At the r2SCAN level, Zr2Pt2InSb (space group I-42d) shows a largest squared electromechanical coupling factor for thickness-shear vibration of 0.0 %, a maximum effective transverse piezoelectric stress constant of a clamped thin film of 0.05 C/m² and a maximum thin-film energy harvesting figure of merit of 0.01 GPa.

According to r2SCAN+U and HSE06, Ca2AlCrO5 (space group No. 46) has a largest squared electromechanical coupling factor for thickness-shear vibration of 2.0 %, a maximum effective transverse piezoelectric stress constant of a clamped thin film of 0.85 C/m² and a maximum thin-film energy harvesting figure of merit of 4.9 GPa.

According to r2SCAN, CaCu2SnS4 (space group No. 121) has a largest squared electromechanical coupling factor for thickness-shear vibration of 8.5 %, a maximum effective transverse piezoelectric stress constant of a clamped thin film of 0.48 C/m² and a maximum thin-film energy harvesting figure of merit of 2.5 GPa.

At the r2SCAN+U and HSE06 level, doubly ordered perovskite NaYNiWO6 shows a largest squared electromechanical coupling factor for thickness-shear vibration of 2.8 %, a maximum effective transverse piezoelectric stress constant of a clamped thin film of 0.42 C/m² and a maximum thin-film energy harvesting figure of merit of 1.2 GPa.

According to r2SCAN, MgBeO2 (space group No. 33) has a largest squared electromechanical coupling factor for thickness-shear vibration of 17.8 %, a maximum effective transverse piezoelectric stress constant of a clamped thin film of 1.59 C/m² and a maximum thin-film energy harvesting figure of merit of 31.8 GPa.

According to r2SCAN+U and HSE06, BiCrAsO6 (space group No. 5) has a largest squared electromechanical coupling factor for thickness-shear vibration of 46.7 %, a maximum effective transverse piezoelectric stress constant of a clamped thin film of 5.50 C/m² and a maximum thin-film energy harvesting figure of merit of 52.8 GPa.

At the r2SCAN level, BeZnSi2P4 (space group No. 82) shows a largest squared electromechanical coupling factor for thickness-shear vibration of 0.2 %, a maximum effective transverse piezoelectric stress constant of a clamped thin film of 0.11 C/m² and a maximum thin-film energy harvesting figure of merit of 0.1 GPa.

At the r2SCAN+rVV10 and r2SCAN level, ordered CuAlTe1.5S0.5 (space group No. 5) shows a largest squared electromechanical coupling factor for thickness-shear vibration of 0.1 %, a maximum effective transverse piezoelectric stress constant of a clamped thin film of 0.05 C/m² and a maximum thin-film energy harvesting figure of merit of 0 GPa.